Computed values

transition-state theory with Eckart tunneling on ωB97M-V//ωB97X-D3(BJ) run on the gas-phase abstraction MoCl4 + H → MoCl3 + HCl (remark: not checked against measurements; overstated, as the saddle lies below the reactants) finished: log10 of the bimolecular rate constant in cm³/(molecule·s) at 100 °C (high-pressure limit) = -9.8, log10 of the bimolecular rate constant in cm³/(molecule·s) at 200 °C (high-pressure limit) = -10.0, log10 of the bimolecular rate constant in cm³/(molecule·s) at 300 °C (high-pressure limit) = -10.0, log10 of the bimolecular rate constant in cm³/(molecule·s) at 400 °C (high-pressure limit) = -10.1
harmonic transition-state theory on RPBE//rev-vdW-DF2 run on dissociation of adsorbed WOCl₃ into adsorbed WOCl₂ and Cl on W(110) (remark: further bonds break past the saddle) finished: log₁₀ of the forward rate constant kf (s⁻¹) at 200 °C = 7.4, log₁₀ of the forward rate constant kf (s⁻¹) at 300 °C = 8.3, log₁₀ of the forward rate constant kf (s⁻¹) at 400 °C = 9.0, log10 of the reverse rate coefficient in s⁻¹ per surface site at 300 °C, for unit coverages of the reacting species = 5.2
ωB97M-V//ωB97X-D3(BJ) run on gaseous PH2Cl, name: chlorophosphine finished: contribution of phosphorus 3p atomic orbitals to the molecular orbital holding the excess electron in the relaxed anion = 69 %, contribution of chlorine 3p atomic orbitals to the molecular orbital holding the excess electron in the relaxed anion = 27 %, excess-electron orbital RMS radius (optimised anion) = 2.1 Å
LAK with a full core hole on r2SCAN geometries run on amorphous InGaZnO4 of low density (4.75 g/cm³), O atom (neighbours Zn at 1.85 Å (which has 3 O), Ga at 1.86 Å (4 O), In at 2.19 Å (5 O)), defect-free, quenched sample 1, 1 eV broadening, energy scale calibrated to ZnO's measured peak (remark: such values missed their lab check; a learned potential made the glass) finished: rising-edge energy at 0.25 Mb in the O K-edge absorption spectrum = 531.75 eV, O K-edge absorption centroid position in the 528–548 eV window = 538.60 eV, energy of the 1st of 4 peaks in the oxygen K-edge X-ray absorption spectrum = 533.1 eV, energy position of oxygen K-edge XANES peak 2 of 4 = 535.2 eV, photon energy at the 3rd of 4 O K-edge absorption maxima = 541.1 eV, O K-edge XAS peak position (4th of 4 peaks) = 546.0 eV
transition-state theory on rev-vdW-DF2//r2SCAN+rVV10 run on amorphous SiO₂ with 4.1×10¹⁴ OH/cm², reaction O-H* + AlMe2(OiPr) → O-AlMe2* + iPrOH (AlMe2(OiPr) = isopropoxodimethylaluminium) at a full inhibitor layer of acetic acid (bound by AcOH + OH* → C2H3O2* + H2O; 3.4 per nm²), less one molecule per cell,, 1.45 nm² supercell, gas pressure 10 Pa (remark: not checked against measurements; one patch of a glass that a learned potential made; the slab has a lower form; with estimated vibrations) finished: Arrhenius Ea of the reaction from the adsorbed state at 250 °C = 0.38 eV, base-10 logarithm of the unimolecular rate constant from the adsorbed state in s⁻¹ at 250 °C = 9.4, log10(k_−1/s⁻¹) for the reverse step at 250 °C = 4.9, Arrhenius activation energy of the gaseous product's desorption step, 250 °C = 0.90 eV, decadic logarithm of the rate constant for release of the gaseous product from the surface in s⁻¹ at 250 °C = 8.4, log10 of the fraction of impinging molecules that react at 250 °C = -0.1
HSE06 on r2SCAN geometries run on GaAs (F-43m) with Si on 3.7% of the As sites (8.1×10²⁰ cm⁻³), periodic array of neutral dopants, at the undoped r2SCAN lattice, no spin-orbit coupling (remark: this method missed its lab check) finished: theoretical shift in bandgap energy from the undoped to the doped crystal (host-like band edges) = -0.070 eV
GGA-PBEsol run on antipolar Pbca ZrO₂ co-doped with 3.12% Al and 3.12% Sc on the cation sublattice and charge-compensated by 1.56% vacancies on the O sublattice, stress-free, Zr₃₀AlScO₆₃ SQS supercell, one configuration (remark: not checked against measurements) finished: shortest pseudocubic lattice parameter = 5.015 Å, intermediate pseudocubic lattice parameter = 5.069 Å, longest edge of the pseudocubic cell = 5.230 Å
RPBE + defect scattering theory run on TiSi2 [Fddd], interstitial Si, with a the shortest axis and c the longest (remark: not checked against measurements; a host atom left its site as it relaxed; another form has nearly the same energy) finished: isotropic average of the dilute-limit defect resistivity per at.% = 8.77 μΩ cm per at.%
ωB97M-V//ωB97X-D3(BJ) run on gas-phase abstraction reaction of H atoms with SiHF₃ to give SiF₃ and H₂ finished: H(products) − H(reactants) at 298 K = -8.9 kJ mol⁻¹, Gibbs free energy of reaction at 100 °C and 1 bar = -16.8 kJ mol⁻¹, Gibbs free energy of reaction at 200 °C and 1 bar = -19.0 kJ mol⁻¹, Gibbs free energy of reaction at 300 °C and 1 bar = -21.1 kJ mol⁻¹, Gibbs free energy of reaction at 400 °C and 1 bar = -23.2 kJ mol⁻¹
CCSD(T)//ωB97X-D3(BJ) run on the gas-phase dissociative ionization e⁻ + Sb(OH)3 → Sb(OH)2⁺ + OH + 2 e⁻ (remark: not checked against measurements) finished: thermochemical threshold Eth(0 K) = 11.29 eV
HSE06 ΔSCF on r2SCAN geometries run on amorphous mixed oxide of indium, gallium and zinc in the atomic proportions 1:3:6, Ga atom (neighbours O at 1.80, 1.81 and 1.87 Å; H at 1.65 Å; nearest metal Zn at 2.64 Å; 1.65 Å from the defect) at an O vacancy holding one H (charge +1; as H on metal; the missing O was bonded to 2 Ga and 2 Zn; nearest metals Ga at 1.9 Å, Zn at 2.1 Å, Zn at 2.5 Å, Ga at 3.0 Å and Zn at 3.1 Å) (remark: not checked against measurements; a learned potential made the glass; without the cell's charged background, about 0.2 eV higher per unit of positive charge) finished: Ga 2p chemical shift in binding energy, referenced to the average of all Ga sites in the defect-free film = -0.20 eV
RPBE//rev-vdW-DF2 run on BO* → B* + O* on Al/Co-terminated CoAl(110) (remark: not checked against measurements) finished: ΔEr (each adsorbed species calculated separately) = 0.90 eV
transition-state theory on HSE06-D3(BJ)//r2SCAN+rVV10 run on amorphous HfO2 with 6.7 OH per nm², reaction O-[C3H9Si]* + Hf(NMe2)4 → O-Hf(NMe2)3* + [C3H9Si]NMe2 (Hf(NMe2)4 = tetrakis(dimethylamido)hafnium) at a full inhibitor layer of methoxytrimethylsilane (bound by SiMe3(OMe) + H* → SiC3H9* + CH4O; 2.5 per nm²), less one molecule per cell,, 1.19 nm² cell, gas at 10 Pa (remark: not checked against measurements; one patch of a glass that a learned potential made; with estimated vibrations) finished: base-10 logarithm of the unimolecular rate constant from the adsorbed state in s⁻¹ at 250 °C = -8.5
HSE06-D3(BJ)//r2SCAN+rVV10 run on (0001)-oriented β-Si₃N₄ surface functionalized with chlorine at 6.0 atoms/nm² and NH at 6.0 groups/nm², reaction Mo(CO)6 → Mo(CO)5* + CO, 1.50 nm² of surface per supercell (remark: not checked against measurements) finished: final-state energy with products adsorbed, relative to reactants at infinite separation = 0.67 eV, ΔEr for non-interacting reactants going to non-interacting products = 0.83 eV, desorption energy E_des of the gas-phase product = 0.16 eV
ωB97M-V//ωB97X-D3(BJ) run on NH₃ oxidative addition at Ir(Me-amd)(CO) forming IrH(Me-amd)(NH₂)(CO) in the gas phase, Me-amd: N,N'-dimethylacetamidinate (remark: this method missed its lab check on transition metals' reaction enthalpies) finished: H(products) − H(reactants) at 298 K = -123.9 kJ mol⁻¹, Gibbs free energy of reaction at 100 °C and 1 bar = -62.7 kJ mol⁻¹, Gibbs free energy of reaction at 200 °C and 1 bar = -46.4 kJ mol⁻¹, Gibbs free energy of reaction at 300 °C and 1 bar = -30.4 kJ mol⁻¹, Gibbs free energy of reaction at 400 °C and 1 bar = -14.6 kJ mol⁻¹
LAK on r2SCAN geometries run on amorphous In-Ga-Zn oxide (In:Ga:Zn = 2:3:1), In atom (neighbours O at 2.02, 2.06, 2.07 and 2.09 Å; nearest metal In at 3.19 Å; 2.45 Å from the defect) at an O vacancy (charge +1; the missing O was bonded to 2 In and 2 Ga; nearest metals Ga at 1.8 Å, Ga at 2.1 Å, In at 2.2 Å, In at 2.5 Å and Zn at 3.3 Å) (remark: not checked against measurements; a learned potential made the glass; the isotropic part lacks core polarization; this form is never the stable one in HSE06) finished: isotropic ¹¹⁵In HFCC = 133 MHz, smallest-magnitude eigenvalue of the In-115 hyperfine matrix = 122 MHz, intermediate-magnitude principal value of the ¹¹⁵In hyperfine tensor = 124 MHz, principal value of A(¹¹⁵In) with the largest magnitude = 153 MHz
HSE06 on r2SCAN+rVV10 geometries run on Mg/Si co-doped zinc-blende GaN (4.17% Mg and 4.17% Si, as fractions of cation sites), stress-free, Ga₄₄Mg₂Si₂N₄₈ SQS supercell, one configuration (remark: not checked against measurements) finished: valence band edge relative to the wurtzite VBM, with levels aligned at the anions = 0.22 eV, CBM offset from the wurtzite phase with alignment at the anions = -0.19 eV
r²SCAN run on amorphous In-Zn-O with In:Zn = 2:1, Zn atom (bonded to 4 O; 2.33 Å from the defect) at interstitial H (charge -1; as a hydroxyl; nearest metals In at 2.3 Å, Zn at 2.3 Å, In at 2.4 Å, In at 2.5 Å and In at 2.9 Å) (remark: such values missed their lab check; a learned potential made the glass; it may ionize in a larger cell; metals trap two of the electrons, and in HSE06 such forms are almost never as stable as charge +1; includes a lasting rearrangement of the glass) finished: QCC C_Q for Zn-67 = 17.7 MHz, ηQ = 0.45
transition-state theory on optB88-vdW//r2SCAN+rVV10 run on amorphous Al2O3 with 7.2 OH per nm², bis(cyclopentadienyl)dihydridomolybdenum adsorbed on a full inhibitor layer of aniline (bound by aniline + OH* → C6H6N* + H2O; 4.5 per nm²), 1.11 nm² cell, gas at 10 Pa (remark: not checked against measurements; one patch of a glass that a learned potential made; the slab has a lower form; with estimated vibrations) finished: base-10 logarithm of the equilibrium fractional coverage of the intact adsorbate at 250 °C, without reactions = -7.8
BEEF-vdW on rescaled rev-vdW-DF2 geometries run on Ge in place of one Pt atom 1.0 Å below the Si-terminated PtSi(011) surface, axes b < a < c, Ge relaxes off the site (remark: the same calculation in rev-vdW-DF2 missed its lab check on pure metals) finished: substitution energy E_sub (Ge on the Pt site, elemental solid reference states) = 1.66 eV, segregation energy E_seg with respect to the same type of site at a depth of 4.0 Å (negative if this site is favoured) = -1.43 eV
r2SCAN + harmonic transition-state theory run on added hydrogen atom in amorphous Ti₃₇Al₂₇C₃₆, mean of per-cell values, not corrected for tunneling (remark: not checked against measurements; for H in metallic glasses such barriers are mostly above the measured ones; a learned potential made the glass; may be off by several orders of magnitude) finished: log10 diffusivity (m²/s, 25 °C) = -23.5, log10 diffusivity (m²/s, 100 °C) = -20.0, log10 diffusivity (m²/s, 400 °C) = -13.9
rev-vdW-DF2 run on P in place of one Ir atom 3.5 Å below the Si-terminated IrSi(011) surface, axes b < a < c (remark: a whole plane shifted sideways, so it may depend on the slab's size) finished: vertical offset of P above the highest atoms of the clean substrate = -3.31 Å, off-center displacement of P = 0.48 Å, d_min(P–Ir) = 2.40 Å, d_min(P–Si) = 2.40 Å, Bader charge on P = -0.31 e, maximum host-atom displacement Δr_max = 0.55 Å
r2SCAN+rVV10 run on pyrrole adsorbed on hydroxylated monoclinic ZrO2(-111), with 4.5 bridging OH per nm², adsorbed without dissociation, 0.75/nm² finished: net charge of the adsorbed species by Bader partitioning = 0.02 e, vacuum energy level shift on adsorption = -0.02 eV
RPBE//r2SCAN+rVV10 run on (111) surface of germanium with one Cl atop every top-layer Ge atom, etch step (*Ge)3GeCl + H(g) → (*Ge)2GeHCl + *Ge• (H• breaking the Ge-Ge back bond), periodic surface cell, 1.25 nm² in area (remark: r2SCAN+rVV10 missed its lab check on barriers; semilocal DFT tends to lower or remove radicals' barriers; the saddle may be that of another motion) finished: reaction barrier with respect to the adsorbed reactant = 0.32 eV, transition-state energy vs. reactants at infinite separation = 0.37 eV, overall barrier (largest rise from any state to a later one) = 0.37 eV